Calculated properties

crystal	case	functional	remark	result
SiCl4 on amorphous InGaZnO4 with 6.9 OH/nm²	coverage 0.86 × 10¹⁴ cm⁻², molecular state	ωB97M-V//r2SCAN+rVV10	not checked against measurements; one small patch, and a learned potential made the glass; the surface is metastable, as it has a lower form; at best metastable, as a reacted form is lower in r2SCAN+rVV10	adsorption energy, negative when adsorption is favourable -1.36 eV
atomic H adsorbed on α-quartz SiO2(0001) with 9.7 geminal silanols per nm²	coverage 0.70 per nm²	HSE06-D3//r2SCAN+rVV10	the same calculation in r2SCAN+rVV10 missed its lab check	adsorption energy, negative when adsorption is favourable -0.03 eV; Ead referenced to 0.5 H2 2.23 eV